Simulation summary

With HISS, we obtain for Ga on Hf's site near the interface of amorphous HfO2 on amorphous InGaZn4O7 (1.0 Å into the amorphous HfO2 from interface 1, at a site bonded to 7 O) (remark: one site in one model; includes a wider rearrangement of the stack; involves a charge at which the stack's own anions bond to each other; not converged with the cell's size; the same calculation in HSE06 missed its lab check) a defect level (+1/-1) above EV of a-InGaZn4O7 of 1.93 eV.